* monoclinic Mg4Ca2Se3S3 (P2/m), 1 + 1 superlattice: LDA (remark: doubtful: it includes the strain energy of another functional's geometry) formation energy -1.7 eV/atom
* tetragonal NiCoWMo (P4/nmm), 1 + 1 superlattice: SCAN+rVV10 (remark: doubtful: it includes the strain energy of another functional's geometry) formation energy 0.1 eV/atom
* BaPtGaGe2 (I4mm): r2SCAN+SOC (remark: doubtful: it includes the strain energy of another functional's geometry) formation energy -0.7 eV/atom
* rhombohedral In2TeSe (R3m): BEEF-vdW (remark: doubtful: it includes the strain energy of another functional's geometry) formation energy -0.3 eV/atom